DFT results

B2 Nb4 O1 Sn1 (P6̄m2, hexagonal) / DFT (LDA) / formation energy from the elements: -0.9 eV per atom
Ga1 Ir1 V6 (Pm3̄, cubic) / DFT-r2SCAN / formation energy from the elements: -0.4 eV per atom
CaCdSi (F-43m) / DFT-r2SCAN / formation energy from the elements: -0.4 eV per atom
chalcopyrite-type BeSiP₂ / DFT-r2SCAN / formation energy from the elements: -0.5 eV per atom
C2 Sc2 W1 (C2/c, monoclinic) / optB86b-vdW (remark: doubtful: it includes the strain energy of another functional's geometry) / formation energy from the elements: -0.6 eV per atom
O4 Pb2 V1 (I4/mmm, tetragonal) / DFT-r2SCAN / formation energy from the elements: -1.8 eV per atom
Cd1 H6 Ir1 Na1 (F4̄3m, cubic) / vdW-DF2 / formation energy from the elements: -0.3 eV per atom
Ge1 Hf2 O8 Ti1 (Cmmm, orthorhombic) / DFT-r2SCAN / formation energy from the elements: -3.2 eV per atom
Ag1 Pt1 W2 (Amm2, orthorhombic) / DFT-r2SCAN / formation energy from the elements: 0.4 eV per atom
Al1 Co4 Ni2 Pt2 Si3 (Fmm2, orthorhombic) / DFT-r2SCAN / formation energy from the elements: -0.3 eV per atom
Al3B2P3N2 (R3m) / MACE-MPA-0 (machine-learned potential) / formation energy from the elements: -0.3 eV per atom
LaAgPt2Tl2 (Cccm) / DFT-PBEsol / formation energy from the elements: -0.2 eV per atom
Ca2 Mg1 Te3 (Cc, monoclinic) / DFT-PBEsol / formation energy from the elements: -1.2 eV per atom
Y2S2BrI (Pmm2) / r2SCAN+D3(BJ) / formation energy from the elements: -2.4 eV per atom
B82-Zr₂Al / DFT-r2SCAN / formation energy from the elements: -0.4 eV per atom
Ag1 Si2 Sr1 Zn1 (I4̄m2, tetragonal) / DFT-HSE06 / formation energy from the elements: -0.3 eV per atom